Calculated properties

At the PBE+D3(BJ) level, WSeS (P-3m1) (+1.2% uniaxial strain along [1-100]) shows a mean transverse strain of -0.198 %.
At the DFT (PBEsol) level, ordered InP₀.₅As₀.₅ (R3̄m, no. 166) (remark: without LO-TO splitting) shows a highest zone-center phonon frequency of 209 cm-1.